Calculated properties

r²SCAN on HSE06 geometries predicts that a Tc dopant on a Hf site in m-HfO2 (charge -1, spin 1, about C1 symmetry, nucleus: Tc with 6 O at 2.00 to 2.23 Å, part of the defect and with the most spin) has a net spin on the atom (in its Voronoi cell) of 1.672 electrons. PBEsol on HSE06 geometries predicts that a Ru dopant on a Si site in 3C-SiC (F-43m) (3C polytype, charge +1, spin 1/2, about D2d symmetry, nucleus: Si with 4 C at 1.88 to 1.92 Å, 3.11 Å from the atom with the most spin, mean of 4 alike) has a net spin on the atom (in its Voronoi cell) of 0.021 electrons.